Simulation summary

Ga3AlP4 [P-43m], Re_Ga defect, ordered alloy
functional: r2SCAN meta-GGA
distance from the Re atom to its nearest neighbour, P (charge -1): 2.31 Å
displacement of the Re atom from the lattice site (charge -1): 0.09 Å